LaMoN₃ in No. 11, -1% biaxial strain in the (001) plane by WC => calculated smallest direct gap 1.242 eV
Zn5Se4Te in P3m1 by DFT-HSE06 => calculated smallest direct gap 1.497 eV